We ran PBEsol+DMFT on hexagonal yttrium nickel telluride (Y2Ni2Te) (P-6m2) (ε_biax = -2% in the (0001) plane) and found that its largest lasting magnetic moment of any d shell in the paramagnetic regime is 0.110 Bohr magnetons, its largest instantaneous d-shell magnetic moment is 1.012 Bohr magnetons and its quasi-particle mass in units of the bare band mass is 1.231. When Ta2Pd (P4/nmm) is calculated with PBEsol+DMFT, the largest lasting magnetic moment of any d shell in the paramagnetic regime is 0.000 Bohr magnetons, the largest instantaneous d-shell magnetic moment is 0.806 Bohr magnetons and the quasi-particle mass in units of the bare band mass is 1.005. When orthorhombic lanthanum cobalt arsenide (LaCo2As2) (Fmmm) is calculated with PBEsol+DMFT, the largest lasting magnetic moment of any d shell in the paramagnetic regime is 0.502 Bohr magnetons, the largest instantaneous d-shell magnetic moment is 1.443 Bohr magnetons and the quasi-particle mass in units of the bare band mass is 1.864. We ran PBEsol+DMFT on orthorhombic magnesium cadmium copper oxide (MgCdCu4O6) (Pmm2) and found that its largest lasting magnetic moment of any d shell in the paramagnetic regime is 0.838 Bohr magnetons and its largest instantaneous d-shell magnetic moment is 0.937 Bohr magnetons. We ran PBEsol+DMFT on cubic Cr-Al compound Cr3Al (Pm-3n) and found that its largest lasting magnetic moment of any d shell in the paramagnetic regime is 0.186 Bohr magnetons, its largest instantaneous d-shell magnetic moment is 1.986 Bohr magnetons and its quasi-particle mass in units of the bare band mass is 1.283. When hexagonal Ti-Ag-Pt-Ga compound Ti2AgPtGa2 (P-6m2) is calculated with PBEsol+DMFT, the largest lasting magnetic moment of any d shell in the paramagnetic regime is 0.310 Bohr magnetons, the largest instantaneous d-shell magnetic moment is 1.659 Bohr magnetons and the quasi-particle mass in units of the bare band mass is 1.269. When tetragonal lanthanum rhodium aluminum silicide (LaRhAl4Si2) (P4/mmm) is calculated with PBEsol+DMFT, the largest lasting magnetic moment of any d shell in the paramagnetic regime is 0.013 Bohr magnetons, the largest instantaneous d-shell magnetic moment is 1.076 Bohr magnetons and the quasi-particle mass in units of the bare band mass is 1.003. We ran PBEsol+DMFT on MnAl2Te4 (I-42m) (+3.38% shear strain between [001] and [110]) and found that its largest lasting magnetic moment of any d shell in the paramagnetic regime is 4.813 Bohr magnetons and its largest instantaneous d-shell magnetic moment is 4.833 Bohr magnetons. When AlB2-type manganese diboride ([1-100] axis strained by +1.5%, remaining dimensions unchanged) is calculated with PBEsol+DMFT, the largest lasting magnetic moment of any d shell in the paramagnetic regime is 1.843 Bohr magnetons and the largest instantaneous d-shell magnetic moment is 2.520 Bohr magnetons. We ran PBEsol+DMFT on rhombohedral Ti-Co-Al compound Ti2CoAl3 (R-3m) (under 4 GPa) and found that its largest lasting magnetic moment of any d shell in the paramagnetic regime is 0.288 Bohr magnetons, its largest instantaneous d-shell magnetic moment is 1.652 Bohr magnetons and its quasi-particle mass in units of the bare band mass is 1.295. When tetragonal Mn-In-Sn compound MnInSn (I4mm) is calculated with PBEsol+DMFT, the largest lasting magnetic moment of any d shell in the paramagnetic regime is 3.309 Bohr magnetons and the largest instantaneous d-shell magnetic moment is 3.485 Bohr magnetons. When YCuMnGe2 (I-4m2) (-1.5% uniaxial strain along [110]) is calculated with PBEsol+DMFT, the largest lasting magnetic moment of any d shell in the paramagnetic regime is 3.094 Bohr magnetons and the largest instantaneous d-shell magnetic moment is 3.330 Bohr magnetons. We ran PBEsol+DMFT on trigonal calcium rhodium oxide (CaRh2O6) (P-31m) and found that its largest lasting magnetic moment of any d shell in the paramagnetic regime is 0.435 Bohr magnetons, its largest instantaneous d-shell magnetic moment is 1.539 Bohr magnetons and its quasi-particle mass in units of the bare band mass is 1.305. When Co4Mn3Fe (Im-3m) is calculated with PBEsol+DMFT, the largest lasting magnetic moment of any d shell in the paramagnetic regime is 3.281 Bohr magnetons and the largest instantaneous d-shell magnetic moment is 3.501 Bohr magnetons. We ran PBEsol+DMFT on cubic Ti-Ni-Ag compound Ti2NiAg (Fm-3m) and found that its largest lasting magnetic moment of any d shell in the paramagnetic regime is 0.430 Bohr magnetons, its largest instantaneous d-shell magnetic moment is 1.714 Bohr magnetons and its quasi-particle mass in units of the bare band mass is 1.440. We ran PBEsol+DMFT on rhombohedral titanium iridium oxide (TiIr3O8) (R-3) and found that its largest lasting magnetic moment of any d shell in the paramagnetic regime is 0.033 Bohr magnetons, its largest instantaneous d-shell magnetic moment is 1.154 Bohr magnetons and its quasi-particle mass in units of the bare band mass is 1.002. When trigonal Hf2TiSiC4 (P3m1) (under 8 GPa) is calculated with PBEsol+DMFT, the largest lasting magnetic moment of any d shell in the paramagnetic regime is 0.000 Bohr magnetons and the largest instantaneous d-shell magnetic moment is 1.468 Bohr magnetons. We ran PBEsol+DMFT on L10 NiFe and found that its largest lasting magnetic moment of any d shell in the paramagnetic regime is 2.243 Bohr magnetons and its largest instantaneous d-shell magnetic moment is 2.589 Bohr magnetons. We ran PBEsol+DMFT on hexagonal Fe-Ga-Al compound FeGa2Al6 (P-62m) and found that its largest lasting magnetic moment of any d shell in the paramagnetic regime is 0.363 Bohr magnetons, its largest instantaneous d-shell magnetic moment is 1.652 Bohr magnetons and its quasi-particle mass in units of the bare band mass is 1.405. We ran PBEsol+DMFT on hexagonal yttrium molybdenum boride (YMo2B6) (P6/mmm) (in the unit cell of YNb2B6) and found that its largest lasting magnetic moment of any d shell in the paramagnetic regime is 0.277 Bohr magnetons, its largest instantaneous d-shell magnetic moment is 1.775 Bohr magnetons and its quasi-particle mass in units of the bare band mass is 1.223. When tetragonal BaSrCuO2Se (I4/mmm) (ε_biax = +1.5% in the (001) plane) is calculated with PBEsol+DMFT, the largest lasting magnetic moment of any d shell in the paramagnetic regime is 0.012 Bohr magnetons, the largest instantaneous d-shell magnetic moment is 0.305 Bohr magnetons and the quasi-particle mass in units of the bare band mass is 1.001. We ran PBEsol+DMFT on YMoO3 (Pnma) (-1.2% uniaxial strain along [001]) (remark: not the ground state) and found that its largest lasting magnetic moment of any d shell in the paramagnetic regime is 2.639 Bohr magnetons and its largest instantaneous d-shell magnetic moment is 2.838 Bohr magnetons. We ran PBEsol+DMFT on rhombohedral Hf-Ni-Al compound Hf2NiAl3 (R-3m) and found that its largest lasting magnetic moment of any d shell in the paramagnetic regime is 0.079 Bohr magnetons, its largest instantaneous d-shell magnetic moment is 1.021 Bohr magnetons and its quasi-particle mass in units of the bare band mass is 1.061. We ran PBEsol+DMFT on cubic Sc-Co-In compound ScCo2In (Fm-3m) and found that its largest lasting magnetic moment of any d shell in the paramagnetic regime is 0.193 Bohr magnetons, its largest instantaneous d-shell magnetic moment is 1.422 Bohr magnetons and its quasi-particle mass in units of the bare band mass is 1.506. When hexagonal molybdenum tungsten nitride (Mo3WN4) (P-6m2) is calculated with PBEsol+DMFT, the largest lasting magnetic moment of any d shell in the paramagnetic regime is 0.097 Bohr magnetons, the largest instantaneous d-shell magnetic moment is 1.701 Bohr magnetons and the quasi-particle mass in units of the bare band mass is 1.088. We ran PBEsol+DMFT on orthorhombic Hf-Ru-Ga compound HfRu2Ga (Immm) and found that its largest lasting magnetic moment of any d shell in the paramagnetic regime is 0.104 Bohr magnetons, its largest instantaneous d-shell magnetic moment is 1.455 Bohr magnetons and its quasi-particle mass in units of the bare band mass is 1.135. We ran PBEsol+DMFT on tetragonal Mg-Ni-Pd compound MgNiPd2 (P4/mmm) and found that its largest lasting magnetic moment of any d shell in the paramagnetic regime is 0.766 Bohr magnetons, its largest instantaneous d-shell magnetic moment is 1.028 Bohr magnetons and its quasi-particle mass in units of the bare band mass is 4.803. When triclinic CuGeF6 (P-1) (ε_biax = -1.5% in the (001) plane) is calculated with PBEsol+DMFT, the largest lasting magnetic moment of any d shell in the paramagnetic regime is 0.972 Bohr magnetons and the largest instantaneous d-shell magnetic moment is 0.988 Bohr magnetons. When PdRuF6 (R-3) is calculated with PBEsol+DMFT, the largest lasting magnetic moment of any d shell in the paramagnetic regime is 1.875 Bohr magnetons and the largest instantaneous d-shell magnetic moment is 2.086 Bohr magnetons. When B1 titanium carbide is calculated with PBEsol+DMFT, the largest lasting magnetic moment of any d shell in the paramagnetic regime is 0.028 Bohr magnetons, the largest instantaneous d-shell magnetic moment is 1.484 Bohr magnetons and the quasi-particle mass in units of the bare band mass is 1.036. We ran PBEsol+DMFT on cubic hafnium titanium phosphide (HfTi3P4) (Pm-3m) (in the unit cell of HfZr3P4) and found that its largest lasting magnetic moment of any d shell in the paramagnetic regime is 0.236 Bohr magnetons, its largest instantaneous d-shell magnetic moment is 1.621 Bohr magnetons and its quasi-particle mass in units of the bare band mass is 1.253. We ran PBEsol+DMFT on orthorhombic Hf-Zr-Co-Sn compound HfZr2Co6Sn3 (Immm) and found that its largest lasting magnetic moment of any d shell in the paramagnetic regime is 0.602 Bohr magnetons, its largest instantaneous d-shell magnetic moment is 1.463 Bohr magnetons and its quasi-particle mass in units of the bare band mass is 2.170.